First-principles data

amorphous SiO₂ with 4.1 OH/nm², band of the symmetric Mo-Cl stretch of Cl bonded to Mo (one mode per cell) at the reacting site after the step O-H* + O-MoOCl3* → (O)2MoOCl2* + HCl (earlier: MoOCl4 binds at O-H and loses Cl as HCl), 1.5 nm² cell
functional: r²SCAN+rVV10
remark: one small patch, and a learned potential made the glass; the product may have lower forms; less sure, as it couples to atoms that were held
weight of the assigned motion in the band: 76 %

hydroxyl-terminated α-Al₂O₃(0001) (15.3 μ-OH/nm²), band of the bend of OH bonded to two Al (mixed with the symmetric Mo-O stretch of O bonded to two Al and Mo; the 3rd highest in wavenumber of 3 such; 2 modes per cell) at the reacting site after the step O-H* + (O)2MoF4* → (O)3MoF3* + HF (earlier: MoF6 binds at O-H and loses F as HF, then the grafted group loses F as HF to another O-H), 1.4 nm² cell
functional: r²SCAN+rVV10
remark: the product may have lower forms
weight of the assigned motion in the band: 62 %